| Crystal | Symmetry | Theory | Lowest zone-center optical phonon frequency (negative if imaginary) [cm-1] |
|---|---|---|---|
| BaSbAs | P21/m | MACE-MPA-0 (machine-learned potential) | 47.71 |